Compound  Space group  Case  Method  Remark  Energy relative to the Amm2 ordering with 39% unlike pairs [meV/atom]
lanthanum yttrium silicide (LaY3Si4)  Cm, no. 8  Cm ordering, 44% unlike pairs  MS0  doubtful: it includes the strain energy of another functional's geometry  -7.178